Computed values

Calculations on FrBiHgTe3 (space group Cmcm, no. 63) with r2SCAN+rVV10 yield a ΔH_f of -0.56 eV atom⁻¹. With r2SCAN meta-GGA, we obtain for CrCu4Sn (space group F-43m) a nearest-neighbour spacing d(Cu–Cu) of 2.44 Å, a nearest-neighbour bond length d(Cr–Cu) of 2.87 Å and a nearest-neighbour bond length d(Cu–Sn) of 2.87 Å. With r2SCAN+U, we obtain for cerium bromide (space group P63/m, no. 176) a second-order elastic constant C11 of 39.7 GPa, a second-order elastic constant C12 of 14.3 GPa, a second-order elastic constant C13 of 29.7 GPa, a second-order elastic constant C33 of 59.0 GPa and a second-order elastic constant C44 of 24.6 GPa. Calculations on La5SbS4 (space group Immm, no. 71) with r2SCAN+rVV10 yield a small-sphere absorption in water over the 400–700 nm range of 21 μm²/μm³ and a small-sphere absorption in water over the 700–1350 nm range of 24 μm²/μm³.